Computed values

* Ba<sub>2</sub>LuO<sub>3</sub>F in #129: r2SCAN meta-GGA ε(0) 26.9
* Y<sub>3</sub>NO<sub>3</sub> in #166: DFT (PBEsol) ε(0) 17.8
* TiRuTe in #216, in the unit cell of TiFeTe: r2SCAN meta-GGA ε(0) 24.8
* rhombohedral aluminium carbide, shear strain of +2.25% between the [1-100] and [0001] directions: r2SCAN meta-GGA ε(0) 16.0
* 2H-SiC in P63mc, +2.25% shear strain between [11-20] and [1-100]: r2SCAN meta-GGA ε(0) 10.0 [measured: unstrained SiC (α, P63mc): static permittivity = 9.7 (298 K)]
* chalcopyrite CuBSe<sub>2</sub>: DFT (PBEsol) ε(0) 10.8
* RbKCa2Sb2 in P4mm: DFT (PBEsol) ε(0) 12.9
* Al<sub>2</sub>SSe<sub>2</sub> in #9, -2% equibiaxial strain in (010): r2SCAN meta-GGA ε(0) 8.3
* Zn4SSe3 in I-42m, +1% uniaxial strain along [001]: DFT (PBEsol) ε(0) 10.0
* ScSbF<sub>6</sub> in #12, in the unit cell of InSbF<sub>6</sub>: DFT (PBEsol) ε(0) 15.4
* Sr3S2Te in P-3m1: DFT (PBEsol) ε(0) 12.0
* Sc<sub>4</sub>In<sub>3</sub>N<sub>7</sub> in #160: DFT (PBEsol) ε(0) 44.3
* Zn<sub>4</sub>SSe<sub>2</sub>Te in #121, ε_[001] = -2%, uniaxial: DFT (PBEsol) (remark: doubtful) ε(0) 10.5
* SrLaAsS in #160: r2SCAN meta-GGA ε(0) 19.7
* BaScAgS2Se in Cmcm: DFT (PBEsol) (remark: doubtful) ε(0) 27.0
* NaLiCdTiO4 in I-4: r2SCAN+D3(BJ) ε(0) 7.5
* InSnF<sub>5</sub> in #71, -1.5% equibiaxial strain in (001): r2SCAN meta-GGA ε(0) 10.8
* BaCaBiSbO6 in R3: r2SCAN meta-GGA ε(0) 23.6
* Cs<sub>2</sub>Li<sub>4</sub>PSb in #25: DFT (PBEsol) (remark: doubtful) ε(0) 12.9
* Al<sub>6</sub>As<sub>5</sub>Sb in #115: DFT (PBEsol) (remark: doubtful) ε(0) 12.1
* Ba<sub>2</sub>AgAuO<sub>4</sub> in #12: r2SCAN+D4 (remark: doubtful) ε(0) 16.6
* dolomite-type SrMgC<sub>2</sub>O<sub>6</sub>: r2SCAN+D4 ε(0) 8.8
* MgZn<sub>4</sub>SeTe<sub>4</sub> in #44: r2SCAN meta-GGA ε(0) 9.7
* Na<sub>2</sub>Li<sub>2</sub>CaP<sub>2</sub> in #166, ε_[1-100] = -1.6%, uniaxial: DFT (PBEsol) (remark: doubtful) ε(0) 15.7
* BaCdB2O5 in C2, on the lattice of BaMgB2O5: r2SCAN meta-GGA ε(0) 9.5
* Ga<sub>3</sub>AlO<sub>6</sub> in #148: DFT (PBEsol) ε(0) 14.1
* RbTlS in #160: r2SCAN+D3(BJ)-ATM ε(0) 9.2
* GaAl<sub>4</sub>P<sub>2</sub>As<sub>3</sub> in #119, ε_[110] = +1.5%, uniaxial: r2SCAN meta-GGA ε(0) 10.4
* Ba<sub>5</sub>SrO<sub>2</sub>Se<sub>4</sub> in #12: DFT (PBEsol) ε(0) 19.9
* InGaSSe<sub>2</sub> in #9, -0.5% equibiaxial strain in (010): DFT (PBEsol) (remark: doubtful) ε(0) 12.3
* CaY<sub>2</sub>SnO<sub>6</sub> in #146: DFT (PBEsol) ε(0) 13.5
* Cs<sub>2</sub>NaTaTeSe<sub>3</sub> in #8: DFT (PBEsol) ε(0) 8.3